Computed values

AlIrTeO6 (P42nm), (1 0 1) slab
functional: r2SCAN meta-GGA
remark: may be polar
specific surface energy: 1.4 J/m²

lithium neodymium oxide (LiNd2O3) (Immm)
functional: r2SCAN meta-GGA
heat of formation: -3.0 eV per atom

AgCuZn2Au2Si2Te8 (P2)
functional: AMSET without the carriers' screening of phonons (r²SCAN's bands fitted to HSE06's, with spin-orbit coupling)
μp at 600 K from AMSET: 70 cm² V⁻¹ s⁻¹
maximum p-type power factor at 600 K from AMSET: 17.2 μW/(cm K²)
AMSET thermopower at 600 K for 10¹⁹ cm⁻³ hole doping: 329 uV/K
peak p-type ZT at 600 K with an assumed lattice thermal conductivity: 0.70
second-best-axis μp at 600 K computed with AMSET: 69 cm² V⁻¹ s⁻¹
1/τ_POP (holes, pure crystal, 600 K): 52.4 per ps

iron aluminum telluride (Fe3AlTe2) (P63/mmc)
functional: GGA-PBEsol
heat of formation: -0.2 eV per atom